Computed values

Compound	Symmetry	Method	Mean separation ⟨d⟩ between zinc and its 6 closest neighbors [angstrom]
Cu2Zn3Ca	Cmmm, No. 65	DFT (PBEsol)	2.562